Computed values

tantalum sulfide (TaS) [#187], (21-31) slab
functional: r2SCAN meta-GGA
surface energy: 0.72 J/m2

molybdenum carbide (Mo3C2) [#12], (1 0 -1) slab
functional: r2SCAN meta-GGA
surface energy: 1.75 J/m2